{"compound": "cubic BNbO4", "space_group": "F-43m", "system": "(110) slab, 13.4 Å film", "method": "r²SCAN", "computed bandgap [eV]": 1.97}
{"compound": "MnFe2Ni", "space_group": "I4/mmm", "system": "(100) surface, 6.9 Å film", "method": "HISS", "computed bandgap [eV]": 0.00}
{"compound": "monoclinic Nb5In2", "space_group": "C2/m", "system": "(100) slab, 5.0 Å film", "method": "r2SCAN+SOC", "computed bandgap [eV]": 0.00}
{"compound": "tetragonal CuAl2AsSe2", "space_group": "I-4m2", "method": "HSE12", "computed bandgap [eV]": 2.18}
{"compound": "monoclinic Mo3IrPt2", "space_group": "P2/m", "system": "(100) slab, 4.9 Å film", "method": "HSE", "computed bandgap [eV]": 0.00}
{"compound": "rhombohedral MgRh4Zn3", "space_group": "R-3m", "method": "HSE", "computed bandgap [eV]": 0.00}
{"compound": "orthorhombic Ga3NAsSb", "space_group": "Imm2", "system": "(100) slab, 7.5 Å film", "method": "HSE", "computed bandgap [eV]": 0.00}
{"compound": "tetragonal HfCrN", "space_group": "P4/nmm", "system": "(100) slab, 6.2 Å film", "method": "GGA-PBEsol", "computed bandgap [eV]": 0.00}
{"compound": "hexagonal Fe3Al", "space_group": "P63/mmc", "system": "(10-11) slab, 9.0 Å film", "method": "HSE", "computed bandgap [eV]": 0.00, "measured": "bulk Fe3Al (Fm-3m): band gap 0 eV (metallic, no gap)"}
{"compound": "orthorhombic PdNi2P", "space_group": "Cmcm", "method": "HSE03", "computed bandgap [eV]": 0.00}
{"compound": "Ba2CPNBr2", "space_group": "Cm", "method": "HSE", "computed bandgap [eV]": 3.67}
{"compound": "trigonal Sn3As2S6", "space_group": "P-3", "method": "r²SCAN", "computed bandgap [eV]": 0.59}